Simulation summary

polar orthorhombic hafnium oxide in Pca2_1, W(Hf) center, charge -2, spin 1, about C1 symmetry, nucleus: W with 6 O at 2.09 to 2.32 Å and 1 Hf at 2.88 Å, part of the defect and with the most spin / PBEsol on HSE06 geometries (remark: this charge is never the stable one; the electron may be partly the host's own) / net unpaired spin inside the atomic Voronoi polyhedron 1.385 electrons
bare C54-TiSi2(001), N atom (bonded to 2 C and Zr, and to Ti of the surface; one of 3 alike) of intact adsorbed Zr(NMe2)4, coverage 0.64 per nm² / PBEsol ΔSCF on r2SCAN+rVV10 geometries (remark: its lab check passed, but had no case like this; the thin slab distorts; the surface is metastable, as it has a lower form; a bond of the surface opens) / N 1s binding energy (referenced to the Fermi level, calibrated to one measured line) 398.87 eV
unsupported (100) film of bct (P42/mnm) AlN, 6 cation layers thick, indexed using lattice parameters 5.3, 5.3 and 3.1 Å, 2×1 simulation cell, 3 H2O per 33 Å² added to each of the two surfaces / one-shot HSE06 on r2SCAN+rVV10 orbitals and geometries (remark: not checked against measurements; sensitive to the arrangement of H; the k-mesh can miss a band edge) / average ionization potential of the two surfaces 6.20 eV / electron affinity averaged over both surfaces 1.23 eV / theoretical electronic band gap (counting any surface states) 4.97 eV
H/Ru(10-10) with 13.1 H atoms nm⁻² adsorbed on the originally clean surface, 0.92 nm² surface cell / r2SCAN+rVV10 (remark: r2SCAN+rVV10's magnetism here may be an artefact) / number of back bonds broken in the simulation cell 0
magnesium oxide (MgO), B(Mg)-Ti(Mg) complex, charge +2, spin 1/2, about C1 symmetry, nucleus: Ti with 6 O at 1.97 to 2.15 Å, part of the defect and with the most spin / PBEsol on HSE06 geometries (remark: transition-metal guests' couplings missed their lab check; much of the isotropic part may be the PAW potential's error; the orbital term is left out, and may be large) / isotropic part of the ⁴⁷Ti hyperfine tensor 34.9 MHz
N atom adsorbed on bare TaC(100), θ = 0.78 nm⁻² / RPBE / shortest interfacial N-Ta bond, adsorbate N to substrate Ta 2.20 Å
beta-gallium oxide in C2/m, Ca(Ga)-H(i) complex, charge-state-specific ground-state geometry / DD-r2SCAN (remark: the supercell may bias an open shell's anisotropy; not checked against measurements) / lowest principal value of the force dipole tensor at defect charge q = +1, Fermi level at the top of the valence band (positive when it dilates the crystal) 11.6 eV / middle eigenvalue of the elastic dipole tensor, charge state +1, E_F at the valence band maximum (positive for lattice expansion) 19.0 eV / largest principal elastic dipole component, q = +1, Fermi level referenced to and set at the VBM (positive sign for lattice dilation) 20.9 eV
(101) surface of α-cristobalite SiO2 with 4.9 Q³ silanols/nm², band of the O-H stretch of hydrogen-bonded OH bonded to Si (one mode per cell) at the reacting site after the step O-SiMe3* + MgCp2 → O-Mg(C5H5)* + Si(C5H5)Me3 (earlier: SiMe3(NMe2) binds at O-H and loses NMe2 as HNMe2), cell area 1.6 nm² / rev-vdW-DF2 (remark: the product may have lower forms) / mean internuclear distance r of the bonds taking part in the stretch 0.989 Å
α-alumina, Tc(Al) center, charge -1, spin 1/2, about C3 symmetry, nucleus: Tc with 6 O at 2.07 to 2.10 Å, part of the defect and with the most spin / HSE / net unpaired spin inside the atomic Voronoi polyhedron 0.823 electrons / PAW-sphere s spin population of the atom 0.003 electrons / p-orbital spin population in the atom's PAW sphere 0.003 electrons / integrated d spin density inside the atomic PAW sphere 0.749 electrons / f-projected spin magnetization within the atom's PAW sphere 0.001 electrons
Si(100)-(2×1), with one H on each dimer atom, reaction Si-H* + InEt3 → Si-InEt2* + C2H6 (ligand exchange on a hydrogen-ended surface), 1.18 nm² cell / rev-vdW-DF2//r2SCAN+rVV10 (remark: not checked against measurements) / reaction barrier with respect to the adsorbed initial state 0.83 eV / E(TS) − E(separated reactants) 0.14 eV / reverse barrier from the adsorbed products 1.77 eV / overall E_a (max. rise from any state to a later state, incl. desorption) 0.83 eV
Si diffusion along the Σ17 (530)[001] symmetric tilt grain boundary in bcc Mo / r²SCAN (remark: this method missed its lab check) / migration barrier of the Si_Mo–V_Mo complex in the [001] direction 1.69 eV / migration barrier of the Si_Mo–V_Mo complex in the [3-50] direction 2.16 eV / diffusion barrier of the Si interstitial or interstitialcy along [001] 1.86 eV / diffusion barrier of the Si interstitial or interstitialcy along [3-50] 2.52 eV
H⁺ release from aqueous [Sn(H3SiO4)(H2O)4]⁺ with elimination of H2O to form dissolved [Sn(H3SiO4)(OH)(H2O)2], ligand, in any protonation state: silicate / ωB97M-V/SMD//B3LYP-D4 with no outer waters and a literature proton hydration energy (remark: this method missed its lab check; the method's mean absolute error on like measurements is 4.1 log units) / acidity constant pK_a at 25 °C -0.6 / standard Gibbs free energy change for the reaction at 25 °C -3.4 kJ/mol